MVS gives VMoF6 [R-3] a magnetization M of 0.6 μB/atom.
SCAN gives SrRh2O6 [P-31m] a magnetization M of 0.4 μB/atom.